DFT results

## amorphous In-Ga-Zn-O (In:Ga:Zn = 3:1:1), In atom (bonded to 5 O; 3.28 Å from the defect) at an O vacancy (charge +2; the missing O was bonded to 3 In; nearest metals In at 2.1 Å, In at 2.2 Å, In at 2.3 Å, In at 3.2 Å and In at 3.3 Å)
DFT (r2SCAN) results
remark: such values missed their lab check, which had only other elements; a learned potential made the glass
¹¹⁵In nuclear quadrupole coupling constant (C_Q): -145 MHz
quadrupolar asymmetry parameter ηQ: 0.15

## amorphous In-Ga-Zn-O (In:Ga:Zn = 5:1:6), In atom (bonded to 6 O; 3.81 Å from the defect) at an O vacancy (charge 0; the missing O was bonded to 4 In; nearest metals In at 1.5 Å, In at 2.1 Å, In at 2.2 Å, In at 2.6 Å and Zn at 3.7 Å)
LAK on r2SCAN geometries results
remark: such values missed their lab check, which had only other elements; a learned potential made the glass
¹¹⁵In nuclear quadrupole coupling constant (C_Q): 280 MHz

## amorphous In-Ga-Zn-O (In:Ga:Zn = 2:1:3), In atom (bonded to 6 O; 2.72 Å from the defect) at interstitial H (charge -1; as a hydroxyl; nearest metals Zn at 2.5 Å, Zn at 2.6 Å, In at 2.7 Å, In at 2.9 Å and Zn at 2.9 Å)
LAK on r2SCAN geometries results
remark: such values missed their lab check, which had only other elements; a learned potential made the glass; it may ionize in a larger cell; metals trap two of the electrons, and in HSE06 such forms are almost never as stable as charge +1
¹¹⁵In nuclear quadrupole coupling constant (C_Q): -221 MHz

## amorphous In-Ga-Zn-O (In:Ga:Zn = 2:1:1), In atom (bonded to 6 O at 2.05 to 2.51 Å), melt-quench model no. 2, without defects
r2SCAN with semicore states results
remark: such values missed their lab check, which had only other elements; a learned potential made the glass
¹¹⁵In nuclear quadrupole coupling constant (C_Q): 441 MHz

## amorphous In-Ga-Zn-O (In:Ga:Zn = 4:2:3), In atom (bonded to 4 O; to 5 O without the defect; 2.73 Å from the defect) at an O vacancy holding one H (charge +1; as H on metal; the missing O was bonded to 3 In and 1 Zn; nearest metals In at 2.1 Å, In at 2.3 Å, Zn at 2.4 Å, In at 2.7 Å and Zn at 3.1 Å)
DFT (r2SCAN) results
remark: such values missed their lab check, which had only other elements; a learned potential made the glass; the sign means little, as η is near 1
¹¹⁵In nuclear quadrupole coupling constant (C_Q): -89 MHz
quadrupolar asymmetry parameter ηQ: 1

## amorphous InGaZnO4 of low density (4.75 g/cm³), In atom (bonded to 5 O at 2.06 to 2.24 Å), defect-free, quenched sample 4
DFT (r2SCAN) results
remark: such values missed their lab check, which had only other elements; a learned potential made the glass
¹¹⁵In nuclear quadrupole coupling constant (C_Q): -140 MHz
quadrupolar asymmetry parameter ηQ: 0.82

## amorphous In-Ga-Zn-O (In:Ga:Zn = 2:1:2), In atom (bonded to 5 O and 1 H; to 6 O without the defect; 2.18 Å from the defect) at an O vacancy holding one H (charge +1; as H on metal; the missing O was bonded to 1 In, 1 Ga and 1 Zn; nearest metals Ga at 1.8 Å, Zn at 1.9 Å, In at 2.2 Å, In at 3.5 Å and Ga at 3.5 Å)
HSE06 on r2SCAN geometries results
remark: such values missed their lab check, which had only other elements; a learned potential made the glass
¹¹⁵In nuclear quadrupole coupling constant (C_Q): -253 MHz

## amorphous In-Ga-Zn-O (In:Ga:Zn = 3:2:1), In atom (bonded to 5 O; 3.52 Å from the defect) at an O vacancy holding one H (charge +1; as H on metal; the missing O was bonded to 2 In and 2 Ga; nearest metals Ga at 2.1 Å, In at 2.2 Å, In at 2.2 Å, Ga at 2.4 Å and In at 3.5 Å)
DFT (r2SCAN) results
remark: such values missed their lab check, which had only other elements; a learned potential made the glass
¹¹⁵In nuclear quadrupole coupling constant (C_Q): 285 MHz
quadrupolar asymmetry parameter ηQ: 0.26

## amorphous In-Zn oxide (In:Zn = 1:3), In atom (bonded to 6 O; to 5 O without the defect; 3.85 Å from the defect) at an O vacancy holding one H (charge +1; as H on metal; the missing O was bonded to 1 In and 3 Zn; nearest metals Zn at 1.9 Å, Zn at 2.0 Å, In at 2.3 Å, Zn at 2.4 Å and Zn at 3.1 Å)
LAK on r2SCAN geometries results
remark: such values missed their lab check, which had only other elements; a learned potential made the glass
¹¹⁵In nuclear quadrupole coupling constant (C_Q): 265 MHz

## amorphous In-Ga-Zn-O (In:Ga:Zn = 5:1:3), In atom (bonded to 6 O at 2.17 to 2.49 Å), melt-quench model no. 2, without defects
HSE06 on r2SCAN geometries results
remark: such values missed their lab check, which had only other elements; a learned potential made the glass
¹¹⁵In nuclear quadrupole coupling constant (C_Q): 219 MHz

## a-InGaO (In:Ga = 1:1), In atom (bonded to 6 O; to 5 O without the defect; 2.72 Å from the defect) at interstitial H (charge +1; as a hydroxyl; nearest metals In at 2.7 Å, In at 2.7 Å, In at 2.7 Å, Ga at 3.0 Å and In at 3.3 Å)
LAK on r2SCAN geometries results
remark: such values missed their lab check, which had only other elements; a learned potential made the glass; the sign means little, as η is near 1
¹¹⁵In nuclear quadrupole coupling constant (C_Q): 169 MHz

## amorphous In-Zn oxide (In:Zn = 5:1), In atom (bonded to 6 O; 3.13 Å from the defect) at interstitial H (charge +1; as a hydroxyl; nearest metals In at 2.6 Å, In at 2.7 Å, In at 2.7 Å, In at 2.8 Å and In at 3.0 Å)
LAK on r2SCAN geometries results
remark: such values missed their lab check, which had only other elements; a learned potential made the glass
¹¹⁵In nuclear quadrupole coupling constant (C_Q): 340 MHz

## amorphous In2O3, In atom (bonded to 5 O; to 6 O without the defect; 2.69 Å from the defect) at an O vacancy (charge +2; the missing O was bonded to 3 In; nearest metals In at 2.5 Å, In at 2.7 Å, In at 2.8 Å, In at 2.9 Å and In at 3.6 Å)
DFT (r2SCAN) results
remark: such values missed their lab check, which had only other elements; a learned potential made the glass
¹¹⁵In nuclear quadrupole coupling constant (C_Q): 308 MHz
quadrupolar asymmetry parameter ηQ: 0.45

## amorphous In-Ga-Zn-O (In:Ga:Zn = 1:1:2), In atom (bonded to 6 O at 2.12 to 2.24 Å), melt-quench model no. 5, without defects
LAK on r2SCAN geometries results
remark: such values missed their lab check, which had only other elements; a learned potential made the glass
¹¹⁵In nuclear quadrupole coupling constant (C_Q): 145 MHz

## amorphous In-Ga-Zn-O (In:Ga:Zn = 10:1:1), In atom (bonded to 6 O at 2.05 to 2.27 Å), melt-quench model no. 2, without defects
r2SCAN with semicore states results
remark: such values missed their lab check, which had only other elements; a learned potential made the glass
¹¹⁵In nuclear quadrupole coupling constant (C_Q): 111 MHz

## a-InGaO (In:Ga = 2:1), In atom (bonded to 6 O; 3.86 Å from the defect) at interstitial H (charge -1; as H on metal; nearest metals In at 1.9 Å, In at 1.9 Å, In at 2.8 Å, In at 3.0 Å and In at 3.3 Å)
LAK on r2SCAN geometries results
remark: such values missed their lab check, which had only other elements; a learned potential made the glass; usually not the lowest form at this charge; includes a lasting rearrangement of the glass
¹¹⁵In nuclear quadrupole coupling constant (C_Q): -179 MHz

## amorphous In-Ga oxide (In:Ga = 3:1), In atom (bonded to 5 O at 2.08 to 2.24 Å), defect-free, quenched sample 1
LAK on r2SCAN geometries results
remark: such values missed their lab check, which had only other elements; a learned potential made the glass
¹¹⁵In nuclear quadrupole coupling constant (C_Q): -227 MHz

## amorphous In-Ga-Zn-O (In:Ga:Zn = 4:1:1), In atom (bonded to 5 O; 2.63 Å from the defect) at interstitial H (charge +1; as a hydroxyl; nearest metals Zn at 2.5 Å, In at 2.6 Å, Ga at 2.6 Å, In at 2.7 Å and In at 3.0 Å)
HSE06 on r2SCAN geometries results
remark: such values missed their lab check, which had only other elements; a learned potential made the glass
¹¹⁵In nuclear quadrupole coupling constant (C_Q): 204 MHz

## amorphous In-Ga-Zn-O (In:Ga:Zn = 3:1:2), In atom (bonded to 6 O; to 5 O without the defect; 3.42 Å from the defect) at interstitial H (charge -1; as a hydroxyl; nearest metals Ga at 2.3 Å, In at 2.7 Å, In at 2.7 Å, Zn at 3.1 Å and In at 3.2 Å)
DFT (r2SCAN) results
remark: such values missed their lab check, which had only other elements; a learned potential made the glass; metals trap two of the electrons, and in HSE06 such forms are almost never as stable as charge +1; includes a lasting rearrangement of the glass
¹¹⁵In nuclear quadrupole coupling constant (C_Q): 142 MHz
quadrupolar asymmetry parameter ηQ: 0.78

## a-InZnO (In:Zn = 1:1), In atom (bonded to 5 O; to 6 O without the defect; 2.31 Å from the defect) at an O vacancy (charge 0; the missing O was bonded to 1 In and 3 Zn; nearest metals Zn at 1.4 Å, Zn at 1.8 Å, Zn at 1.9 Å, In at 2.3 Å and Zn at 3.0 Å)
HSE06 on r2SCAN geometries results
remark: such values missed their lab check, which had only other elements; a learned potential made the glass; the sign means little, as η is near 1
¹¹⁵In nuclear quadrupole coupling constant (C_Q): 173 MHz

## amorphous In-Ga-Zn-O (In:Ga:Zn = 2:2:1), In atom (bonded to 5 O and 1 H; to 5 O without the defect; 1.92 Å from the defect) at interstitial H (charge -1; as H on metal; nearest metals In at 1.9 Å, In at 1.9 Å, Zn at 3.0 Å, Ga at 3.3 Å and In at 3.4 Å)
LAK on r2SCAN geometries results
remark: such values missed their lab check, which had only other elements; a learned potential made the glass; usually not the lowest form at this charge; the sign means little, as η is near 1
¹¹⁵In nuclear quadrupole coupling constant (C_Q): -172 MHz

## a-InGaO (In:Ga = 1:2), In atom (bonded to 6 O at 2.09 to 2.41 Å), melt-quench model no. 2, without defects
DFT (r2SCAN) results
remark: such values missed their lab check, which had only other elements; a learned potential made the glass; the sign means little, as η is near 1
¹¹⁵In nuclear quadrupole coupling constant (C_Q): -157 MHz
quadrupolar asymmetry parameter ηQ: 0.98

## a-InZnO (In:Zn = 2:1), In atom (bonded to 5 O at 2.05 to 2.13 Å), melt-quench model no. 1, without defects
r2SCAN with semicore states results
remark: such values missed their lab check, which had only other elements; a learned potential made the glass
¹¹⁵In nuclear quadrupole coupling constant (C_Q): 340 MHz

## amorphous In-Ga-Zn-O (In:Ga:Zn = 1:1:4), In atom (bonded to 5 O; 3.62 Å from the defect) at interstitial H (charge -1; as a hydroxyl; nearest metals Zn at 2.3 Å, In at 2.6 Å, Ga at 2.7 Å, In at 2.8 Å and Ga at 2.8 Å)
HSE06 on r2SCAN geometries results
remark: such values missed their lab check, which had only other elements; a learned potential made the glass; it may ionize in a larger cell; metals trap two of the electrons, and in HSE06 such forms are almost never as stable as charge +1
¹¹⁵In nuclear quadrupole coupling constant (C_Q): 243 MHz